Crystal & System & Method & Remark & Energy per metal atom referenced to the bulk phase of the metal [eV] \\
\hline
Pd_6 cluster adsorbed on a freestanding MoS2 monolayer with a top-side S vacancy concentration of 1/16 & lowest form found, unreacted with the surface & r2SCAN+rVV10 & this method missed its lab check; this method wrongly makes the bulk metal magnetic & 1.01 \\